Calculated properties

r2SCAN on r2SCAN+rVV10 geometries run on (001)-oriented monoclinic HfO2 after surface hydroxylation (7.6 × 10¹⁴ OH/cm² in bridging sites), O atom (bonded to N, and to Hf of the surface) of intact adsorbed N2O, adsorbed at a surface density of 0.95 × 10¹⁴ per cm² finished: Bader charge of O (ground state) = -0.41 e
r2SCAN on r2SCAN+rVV10 geometries run on amorphous SiO2 after drying, with 1.4 free OH/nm² and exposed, strained Si centers, surface O atom (bonded to Si, and to Al of the adsorbate; 0.5 Å below the adsorbate-free surface's top heavy atom) beside the adsorbed product of the step O-H* + AlMe3 → O-AlMe2* + CH4, adsorbed at a surface density of 0.69 × 10¹⁴ per cm² (remark: one small patch, and a learned potential made the glass; the surface is metastable, as it has a lower form; the product may have lower forms) finished: Bader charge of O (ground state) = -1.62 e, Bader charge of O (with the core hole, counting its charge) = -0.89 e
r²SCAN run on A-type La2O3, H interstitial next to a substitutional Al impurity at the La site, charge +1, atom: O with 5 La at 2.42 to 2.80 Å, 3.6 Å from the defect finished: Bader charge of O (ground state) = -1.41 e, change in the Bader charge of O (from the perfect crystal) = 0.03 e
r²SCAN run on monoclinic ZrO2, substitutional Si impurity at the Zr site next to a substitutional Ga impurity at the Zr site, net charge -1 e finished: Bader charge of O (one atom 2.9 Å from the defect's centre) = -1.30 e, Bader charge of O (one atom 3.0 Å from the defect's centre) = -1.50 e, Bader charge of Zr (one atom 3.1 Å from the defect's centre) = 2.65 e, Bader charge of O (one atom 3.4 Å from the defect's centre) = -1.29 e, Bader charge of O (one atom 3.6 Å from the defect's centre) = -1.35 e, Bader charge of O (one atom 3.8 Å from the defect's centre) = -1.29 e